Simulation summary

When an inhibitor layer of (dimethylamino)trimethylsilane (bound by SiMe3(NMe2) + H* → SiC3H9* + C2H7N) on hydroxylated m-HfO$_2$($\bar{1}$11) (2.3 terminal OH/nm², 2.3 bridging OH/nm²) (in-plane cell area 1.31 nm², areal density of 0.8 molecules/nm²) is calculated with r2SCAN+rVV10, the mean length of the Si-O bonds to the surface is 1.64 Å, the mean Bader charge of a molecule's largest adsorbed fragment is 0.84 e and the change in the cell's dipole moment from the uninhibited surface (positive if its positive end points outward) is 0.12 e Å.